DFT results

When Ba3SrMg4F16 (Cm) is calculated with r2SCAN (remark: signs depend on the cell's orientation), the electronic term of the EO tensor element r31 is -0.01 pm/V, the electronic term of the EO tensor element r13 is 0.00 pm/V, the electronic term of the EO tensor element r23 is -0.01 pm/V, the electronic term of the EO tensor element r62 is 0.06 pm/V, the electronic term of the EO tensor element r33 is 0.03 pm/V and the electronic term of the EO tensor element r11 is -0.02 pm/V. When barium calcium borate fluoride (Cm) is calculated with r2SCAN (remark: signs depend on the cell's orientation), the electronic term of the EO tensor element r23 is 0.46 pm/V, the electronic term of the EO tensor element r13 is -0.46 pm/V, the electronic term of the EO tensor element r51 is -0.49 pm/V, the electronic term of the EO tensor element r33 is -0.02 pm/V, the electronic term of the EO tensor element r31 is 0.07 pm/V and the electronic term of the EO tensor element r62 is 0.07 pm/V. When wurtz-kesterite Li2S4SnZn is calculated with r2SCAN (remark: signs depend on the cell's orientation), the electronic term of the EO tensor element r11 is 2.23 pm/V, the electronic term of the EO tensor element r21 is -1.04 pm/V, the electronic term of the EO tensor element r62 is -1.04 pm/V, the electronic term of the EO tensor element r31 is -0.85 pm/V, the electronic term of the EO tensor element r53 is -0.81 pm/V and the electronic term of the EO tensor element r42 is -0.55 pm/V. When BaP10Si7 (P1) is calculated with r2SCAN (remark: signs depend on the cell's orientation), the electronic term of the EO tensor element r11 is 3.19 pm/V, the electronic term of the EO tensor element r32 is 3.08 pm/V, the electronic term of the EO tensor element r43 is 3.11 pm/V, the electronic term of the EO tensor element r51 is -2.26 pm/V, the electronic term of the EO tensor element r13 is -2.27 pm/V and the electronic term of the EO tensor element r62 is -1.70 pm/V. We ran r2SCAN on Cd2P4SiSn (I-4) (remark: signs depend on the cell's orientation) and found that its electronic term of the EO tensor element r41 is -3.69 pm/V, its electronic term of the EO tensor element r63 is -3.70 pm/V, its electronic term of the EO tensor element r51 is 0.94 pm/V and its electronic term of the EO tensor element r13 is 0.94 pm/V. When wurtz-kesterite Ag2CdS4Sn is calculated with r2SCAN and r2SCAN+rVV10 (remark: signs depend on the cell's orientation), the electronic term of the EO tensor element r11 is -2.29 pm/V, the electronic term of the EO tensor element r21 is 0.86 pm/V, the electronic term of the EO tensor element r62 is 0.83 pm/V, the electronic term of the EO tensor element r31 is 0.49 pm/V, the electronic term of the EO tensor element r53 is 0.48 pm/V and the electronic term of the EO tensor element r23 is 0.94 pm/V. We ran r2SCAN on MgIn2HfO6 (R3) (remark: signs depend on the cell's orientation) and found that its electronic term of the EO tensor element r33 is 0.37 pm/V, its electronic term of the EO tensor element r13 is -0.05 pm/V, its electronic term of the EO tensor element r11 is -0.43 pm/V, its electronic term of the EO tensor element r51 is -0.05 pm/V, its electronic term of the EO tensor element r41 is 0.00 pm/V and its electronic term of the EO tensor element r22 is -0.39 pm/V. When Mg4HgS5 (magnesium mercury sulfide) (R3m) is calculated with r2SCAN (remark: signs depend on the cell's orientation), the electronic term of the EO tensor element r22 is -2.00 pm/V, the electronic term of the EO tensor element r51 is -0.77 pm/V, the electronic term of the EO tensor element r13 is -0.72 pm/V and the electronic term of the EO tensor element r33 is 1.00 pm/V. When CdZnTe2 (cadmium zinc telluride) (I-42d) is calculated with r2SCAN and r2SCAN+rVV10 (remark: signs depend on the cell's orientation), the electronic term of the EO tensor element r63 is -4.10 pm/V and the electronic term of the EO tensor element r41 is -4.16 pm/V. When BaV2F12 (barium vanadium fluoride) (C2) is calculated with r2SCAN and r2SCAN+rVV10 (remark: signs depend on the cell's orientation), the electronic term of the EO tensor element r22 is -0.47 pm/V, the electronic term of the EO tensor element r12 is 0.23 pm/V, the electronic term of the EO tensor element r61 is 0.23 pm/V, the electronic term of the EO tensor element r52 is 0.31 pm/V, the electronic term of the EO tensor element r41 is 0.31 pm/V and the electronic term of the EO tensor element r63 is 0.31 pm/V. We ran r2SCAN on SSeZn2 (P3m1) (remark: signs depend on the cell's orientation) and found that its electronic term of the EO tensor element r33 is 1.98 pm/V, its electronic term of the EO tensor element r13 is -0.73 pm/V, its electronic term of the EO tensor element r51 is -0.71 pm/V and its electronic term of the EO tensor element r22 is 0.18 pm/V. When Nb2FeNiSn2 intermetallic (I-42d) is calculated with r2SCAN (remark: signs depend on the cell's orientation), the electronic term of the EO tensor element r63 is 1.36 pm/V and the electronic term of the EO tensor element r41 is 1.33 pm/V. We ran r2SCAN on half-Heusler NiSbTm (remark: signs depend on the cell's orientation) and found that its electronic term of the EO tensor element r41 is 2.96 pm/V. When TaPtGa (F-43m) is calculated with r2SCAN (remark: signs depend on the cell's orientation), the electronic term of the EO tensor element r41 is -1.20 pm/V. When CdZn4O5 (cadmium zinc oxide) (I-4m2) is calculated with r2SCAN (remark: signs depend on the cell's orientation), the electronic term of the EO tensor element r13 is -6.74 pm/V and the electronic term of the EO tensor element r51 is -6.66 pm/V. We ran r2SCAN on CaLaO6SbSr (Pc) (remark: signs depend on the cell's orientation) and found that its electronic term of the EO tensor element r23 is -0.54 pm/V, its electronic term of the EO tensor element r42 is -0.55 pm/V, its electronic term of the EO tensor element r13 is 0.53 pm/V, its electronic term of the EO tensor element r51 is 0.55 pm/V, its electronic term of the EO tensor element r11 is 0.37 pm/V and its electronic term of the EO tensor element r31 is -0.24 pm/V.